Simulation summary

| crystal | space group | case | theory | remark | result |
|---|---|---|---|---|---|
| B2 HfCo | No. 221 | - | PBEsol | not the ground state | electronic DOS in a window of about ±0.2 eV centered on the Fermi energy 1.082 states/eV per atom; average Fermi velocity 3.855 10⁵ m/s; spin polarization near EF -13.82 %; maximum atom-resolved spin moment 0.467 μ_B; orientationally averaged unscreened plasma frequency 5.936 eV; orientationally averaged ρλ figure of merit 6.285 10⁻¹⁶ Ω m² |
| NbAsI | No. 156 | - | r²SCAN | - | electronic DOS in a window of about ±0.2 eV centered on the Fermi energy 0.731 states/eV per atom; average Fermi velocity 3.788 10⁵ m/s |
| MoReP2 | No. 164 | - | LDA | - | electronic DOS in a window of about ±0.2 eV centered on the Fermi energy 0.444 states/eV per atom |
| Cd2SbCl | R3m | - | r²SCAN | - | electronic DOS in a window of about ±0.2 eV centered on the Fermi energy 0.172 states/eV per atom; average Fermi velocity 3.793 10⁵ m/s |
| AlCu | No. 123 | - | PBEsol | - | electronic DOS in a window of about ±0.2 eV centered on the Fermi energy 0.300 states/eV per atom; average Fermi velocity 9.111 10⁵ m/s |
| In2Ag3Bi2 | C2/m | on the lattice of In2Ag3Sn2 | LDA | - | electronic DOS in a window of about ±0.2 eV centered on the Fermi energy 0.324 states/eV per atom |
| ordered Sn0.5Si2.5C | No. 8 | (001)-plane biaxial strain: -1.5% | PBE | - | electronic DOS in a window of about ±0.2 eV centered on the Fermi energy 0.096 states/eV per atom; strain energy Es 5.332 meV/atom; direction-averaged in-plane stress σip (positive for tension) -3.341 GPa |
| AlAgTe2 | No. 113 | - | PBE | - | electronic DOS in a window of about ±0.2 eV centered on the Fermi energy 0.111 states/eV per atom |